Calculated properties

[PBEsol] trigonal Ti6C (space group P-31m): volume per atom = 15.3 Å^3/atom